Calculated properties

HfO₄Sn(010) [P2₁/c, No. 14], 7.2 Å slab by DFT-PBE (remark: doubtful: it includes the strain energy of another functional's geometry) -> surface energy 1.21 J/m²
dicalcium nitride hydride(101̄0) [P3̄m1, No. 164], 9.0 Å slab by HSE06@PBE -> calculated band gap 2.10 eV
SrPbZrRuO6 [I-4] by DFT (LDA) -> density of states within about 0.4 eV of the Fermi level 0.355 states/eV per atom, spin polarisation near the Fermi level -41.30 %, largest spin moment on one atom 1.007 μB
CdO₂Zn(010) [Pmc2₁, No. 26], 18.2 Å slab by HSE06@PBE -> ionization energy 6.87 eV
hexagonal tantalum heminitride [P3̄1m, No. 162] by MACE-MPA-0 (machine-learned potential) -> shear modulus (Hill average) 105.8 GPa, Young's modulus (Hill average) 285.1 GPa, elastic constant C11 450.0 GPa, elastic constant C12 228.2 GPa, elastic constant C13 247.9 GPa, elastic constant C33 450.3 GPa; vs expt.: Ta2N (P63/mmc): Young's modulus = 400 GPa (film, vacuum annealed at 600 C, on sapphire, nanoindentation)
CdSe₅Zn₄(100) [I4̄m2, No. 119], 4.1 Å slab by DFT (LDA) -> ionization energy 5.81 eV
delta-tungsten monocarbide(112̄0), 8.8 Å slab by DFT-PBE -> mean distance to the nearest neighbour 2.139 Å, distance between the film's outermost nuclei 7.099 Å, shortest distance between two atoms 2.045 Å
NdRh₂Si₂ [I4/mmm, No. 139] by DFT-PBEsol -> formation energy -1.14 eV per atom